DFT results

Task: estimate the r2SCAN+rVV10 result for Al₀.₆₇Sc₀.₃₃N (wurtzite), Zn content 4.17% and Ti content 4.17% of cation sites (zero stress, single Al₂₈Sc₁₆Ti₂Zn₂N₄₈ SQS, lowest-energy unconstrained switching path found, 48 f.u. reversed) (remark: not checked against measurements; its saddle is one of uniform reversal).
Answer: polarization switching barrier 51.0 meV per formula unit

Q: What does GGA-PBEsol give for wurtzite-structure AlN with 12.5% cation-site occupancy by hafnium and 4.17% charge-compensating metal-site vacancies (zero stress, single Al₄₀Hf₆N₄₈ SQS, lowest-energy unconstrained switching path found, 48 f.u. reversed) (remark: not checked against measurements)?
A: The polarization switching barrier is 67.6 meV per formula unit.

Q: What does GGA-PBEsol give for wurtzite AlN with Mg on 2.08% of the cation sites and O on 2.08% of the anion sites (stress-free, one quasi-random Al47MgN47O cell, lowest unconstrained path found for polarization reversal in 48 formula units) (remark: not checked against measurements)?
A: The polarization switching barrier is 86.9 meV per formula unit.

Task: estimate the HSE06 on r2SCAN+rVV10 geometries result for AlN (wurtzite), Ca content 12.5% and Ge content 12.5% of cation sites (zero stress, single Al₃₆Ca₆Ge₆N₄₈ SQS, lowest-energy unconstrained switching path found, 48 f.u. reversed) (remark: not checked against measurements).
Answer: polarization switching barrier 63.5 meV per formula unit

Q: What does GGA-PBEsol give for w-ZnO:Mg with Mg at 66.7% of cation sites ((0001) film, in-plane biaxial strain -1%, a single quasi-random Mg₃₂Zn₁₆O₄₈ configuration, best (lowest) unconstrained path found for reversing P in 48 f.u.) (remark: not checked against measurements)?
A: The polarization switching barrier is 58.0 meV per formula unit.

Q: What does r²SCAN give for polar Pca2₁ Hf₀.₅Zr₀.₅O₂ containing La on 6.25% of cation sites together with compensating O-site vacancies on 1.56% of O sites (ε = +3% (biaxial), (111) film, Hf₁₅Zr₁₅La₂O₆₃ SQS supercell, uniform P reversal, oxygen moving across the cation planes via a Pbcm structure) (remark: not checked against measurements)?
A: The polarization switching barrier is 169.6 meV per formula unit, the end-point energy difference of the switching path (final minus initial) at fixed dopant arrangement is 3.1 meV per formula unit and the half the switched polarization along c is 79.6 μC cm⁻².

Q: What does LDA give for polar Pca2₁ ZrO₂ containing Mg on 3.12% of cation sites together with compensating O-site vacancies on 1.56% of O sites ((001) epitaxial film, biaxial strain of +1%, alloy modelled by one Zr₃₁MgO₆₃ SQS, spatially uniform switching via a tetragonal structure) (remark: not checked against measurements)?
A: The polarization switching barrier is 30.9 meV per formula unit, the end-point energy difference of the switching path (final minus initial) at fixed dopant arrangement is 6.8 meV per formula unit and the half the switched polarization along c is 49.2 μC cm⁻².

Q: What does GGA-PBEsol give for polar orthorhombic (Pca21) HfO2 with Ca on 3.12% of the cation sites and compensating vacancies on 1.56% of the O sites ((111) film at -3% biaxial strain, one quasi-random Hf31CaO63 cell, uniform polarization reversal through the tetragonal structure) (remark: not checked against measurements; the tetragonal structure is no minimum here, so the path may pass by others)?
A: The polarization switching barrier is 41.6 meV per formula unit, the end-point energy difference of the switching path (final minus initial) at fixed dopant arrangement is 25.0 meV per formula unit and the half the switched polarization along c is 54.1 μC cm⁻².

Task: estimate the HSE06 on r2SCAN+rVV10 geometries result for layered Sr-doped Pca2₁ ZrO₂, Sr on 6.25% of cation sites filling adjacent cation planes ⊥ b in turn, with compensating vacancies on 3.12% of O sites (Zr₃₀Sr₂O₆₂ cell at zero stress, coherent polarization reversal along the Pbcm pathway, O ions moving across the cation planes) (remark: not checked against measurements).
Answer: polarization switching barrier 190.6 meV per formula unit

Task: estimate the r2SCAN+rVV10 result for w-Al₀.₇₅Sc₀.₂₅N:Ga with Ga at 16.7% of cation sites ((0001) film, in-plane biaxial strain -2%, a single quasi-random Al₂₈Sc₁₂Ga₈N₄₈ configuration, best (lowest) unconstrained path found for reversing P in 48 f.u.) (remark: not checked against measurements).
Answer: polarization switching barrier 89.6 meV per formula unit

Q: What does GGA-PBEsol give for ZrO₂:Ti (Pca2₁, Ti on 6.25% of cation sites) ((001) film, in-plane biaxial strain -3%, a single quasi-random Zr₃₀Ti₂O₆₄ configuration, best (lowest) unconstrained path found for reversing P in 32 f.u.) (remark: not checked against measurements; the path passes a structure below both polar states)?
A: The polarization switching barrier is 21.9 meV per formula unit.

Q: What does r²SCAN give for polar Pca2₁ ZrO₂ containing Fe on 6.25% of cation sites together with compensating O-site vacancies on 1.56% of O sites (zero stress, single Zr₃₀Fe₂O₆₃ SQS, lowest-energy unconstrained switching path found, 32 f.u. reversed) (remark: not checked against measurements)?
A: The polarization switching barrier is 26.9 meV per formula unit.

Q: What does HSE06 on r2SCAN+rVV10 geometries give for ZrO₂:Si (Pca2₁, Si on 6.25% of cation sites) ((111)-oriented film at -1% epitaxial strain, biaxial, one Zr₃₀Si₂O₆₄ special quasirandom structure, uniform switching in which polar layers become spacers and vice versa) (remark: not checked against measurements; the path passes a structure below both polar states)?
A: The polarization switching barrier is 11.8 meV per formula unit.

Q: What does LDA give for hexagonal wurtzite Al₀.₇₅Sc₀.₂₅N having Mg on 12.5% of its cation sites and compensating vacancies on 4.17% of its N sites (zero stress, single Al₃₀Sc₁₂Mg₆N₄₆ SQS, lowest-energy unconstrained switching path found, 48 f.u. reversed) (remark: not checked against measurements)?
A: The polarization switching barrier is 10.8 meV per formula unit.

Q: What does LDA give for polar orthorhombic (Pca21) HfO2 with V on 12.5% of the cation sites and N on 6.25% of the anion sites (stress-free, one quasi-random Hf28V4O60N4 cell, uniform polarization reversal through the tetragonal structure) (remark: not checked against measurements; the tetragonal structure is distorted)?
A: The polarization switching barrier is 75.8 meV per formula unit, the end-point energy difference of the switching path (final minus initial) at fixed dopant arrangement is 25.1 meV per formula unit and the half the switched polarization along c is 44.9 μC cm⁻².

Q: What does r²SCAN give for wurtzite-structure Al₀.₇₅Sc₀.₂₅N with 6.25% cation-site occupancy by germanium and 2.08% charge-compensating metal-site vacancies (stress-free, one Al₃₂Sc₁₂Ge₃N₄₈ SQS, homogeneous ferroelectric reversal along the path through the layered-hexagonal nonpolar reference) (remark: not checked against measurements)?
A: The polarization switching barrier is 148.7 meV per formula unit, the end-point energy difference of the switching path (final minus initial) at fixed dopant arrangement is 5.0 meV per formula unit and the half the switched polarization along c is 116.4 μC cm⁻².